Calculations on a (001) film of Ta2W3 (about 8 Å thick ({100} on the underlying cubic axes), with Nb for the outermost W) with HSE12s yield a density of electronic states g(E) within roughly 0.2 eV on either side of the Fermi level of 0.941 states/eV per atom.
Calculations on the (100) face of calcium orthostannate (space group #55) (8.6 Å thick) with SG4 yield an IP of 5.4 eV.
With PBEsol+U+SOC, we obtain for the (100) face of zircon-type holmium orthovanadate (3.6 Å thick) an IP of 7.1 eV.
Calculations on a $\mathrm{Hf_{Ca}}$ center in scheelite calcium tungstate (x_Hf = 10%) with DFT-PBEsol yield a total spin moment per cell of 2 Bohr magnetons.
With DFT-r2SCAN, we obtain for the (111) face of Ni$_6$In$_2$N (space group #225) (4.3 Å thick) an E$_{surf}$ of 1.4 J m-2.
With r2SCAN+D3(BJ), we obtain for a neutral $\mathrm{V_{Sc}}$ center in scandium tantalate (space group #10) (24 atoms/cell) a mean radial displacement of the defect's first coordination shell (positive outward) of 0.236 Å and a maximum host-atom displacement of 0.295 Å.
With r2SCAN+SOC, we obtain for the (10-10) face of Rb$_2$NaIrBr$_6$ (space group #164) (19.1 Å thick) an IP of 4.9 eV.
Calculations on Pd$_4$Pt$_4$In (space group #139) with LAK yield a density of electronic states g(E) within roughly 0.4 eV on either side of the Fermi level of 0.921 states/eV per atom.
With r2SCAN+D3(BJ), we obtain for a $\mathrm{O_{S}}$ center in tantalum disulfide (space group #166) (x_O = 3.12%) (remark: doubtful: the cells may differ in a second way, such as a distortion that only some of them made, so their differences needn't come from the stated change) a lattice constant a of 3.351 Å, a length of lattice vector c of 18.21 Å and a relative change in mean atomic volume of -0.362 %.
Calculations on a $\mathrm{Ge_{In}}$ center (site 4 of 6) in Au$_5$Ag$_2$In$_6$Sb$_2$ (space group #1) (1-in-12 replacement) with DFT-PBEsol yield a density of electronic states g(E) within roughly 0.4 eV on either side of the Fermi level of 0.323 states/eV per atom.
Calculations on FeBi2 (space group I4/mcm) with PET-OMat-S (machine-learned potential) (remark: without LO-TO splitting) yield a highest Γ-point phonon frequency of 111 cm⁻¹.
With DFT-r2SCAN, we obtain for Fe$_5$Co$_3$PdNi (space group #99) (remark: doubtful: it relaxed to a cell whose proportions differ from the given one's by over 8%) an enthalpy of formation of -0.1 eV/atom.
With DFT-r2SCAN, we obtain for a neutral $\mathrm{V_{Ti}}$ center (7-fold site) in Ti$_4$CuSi$_4$ (space group #12) (pure-element reservoirs, 27-atom supercell) a formation enthalpy of 3.6 eV.
With DFT-PBEsol, we obtain for the (110) face of La$_3$Cu (space group #123) (12.8 Å thick) a density of electronic states g(E) within roughly 0.2 eV on either side of the Fermi level of 1.273 states/eV per atom.
Calculations on a neutral Ga vacancy (site 2 of 3) in Ga3Al4As6Sb (space group Imm2) (28-atom cell) with DFT-HSE06 (remark: doubtful) yield a total spin moment per cell of 0.000 Bohr magnetons and a largest atomic spin magnetic moment of 0.001 Bohr magnetons.
With DFT-HSE06, we obtain for Si substituting for Al (site 2 of 2) in Ag3CuAl2 (space group P3m1) (1 in 8) a density of electronic states g(E) within roughly 0.4 eV on either side of the Fermi level of 0.272 states/eV per atom.
Calculations on a sheet of Sc2BiSbTe6 (space group Cm) (2 layers) with r2SCAN+D3(BJ) (remark: doubtful) yield an IP of 5.3 eV.
Calculations on the (11-20) surface of Pb3Sn2STe4 (space group R3m) (8.9 Å film) with DFT-PBEsol yield an E$_{surf}$ of 0.3 J m-2.
Calculations on the (110) face of AuO (space group #88) (12.0 Å thick) with DFT-HSE06 yield an electron work function of 6.5 eV.
With DFT-PBEsol, we obtain for a neutral $\mathrm{V_{In}}$ center (site 4 of 5) in In$_5$PAsSb$_3$ (space group #44) (pure-element reservoirs, 30-atom supercell) a formation enthalpy of 2.6 eV.
Calculations on the (110) surface of Sc4PS4 (space group I4/m) (11.5 Å film) with DFT-r2SCAN yield an avg. NN distance r$_{NN}$ of 2.501 Å, a slab thickness d between the centres of the outermost atoms of 11.27 Å and a min. internuclear distance of 2.411 Å.
Calculations on a neutral $\mathrm{V_{Zr}}$ center in Zr$_2$Ir$_3$PtSi$_4$ (space group #115) (pure-element reservoirs, 30-atom supercell) with PET-OMat-S (machine-learned potential) yield a formation enthalpy of 3.4 eV.
Calculations on a nanosheet of Li$_2$RuBr$_6$ (space group #162) (2-layer stack) with r2SCAN+D3(BJ) yield an IP of 6.5 eV.
With DFT (LDA), we obtain for a $\mathrm{Pb_{Bi}}$ center in a sheet of Bi$_2$Sb$_2$S$_3$Te$_3$ (1-in-4 replacement) (remark: doubtful) an electron work function of 5.6 eV.